{"compound": "amorphous-phase Ga2O3", "system": "O atom (bonded to 3 Ga; 3.97 Å from the defect) (the higher in coupling of 2 such) at interstitial H (charge -1; as a hydroxyl; nearest metals Ga at 2.4 Å, Ga at 2.6 Å, Ga at 2.6 Å, Ga at 2.7 Å and Ga at 2.8 Å)", "method": "LAK on r2SCAN geometries", "remark": "such values missed their lab check; a learned potential made the glass; metals trap two of the electrons; includes a lasting rearrangement of the glass", "NQCC C_Q for ¹⁷O [MHz]": 4.68}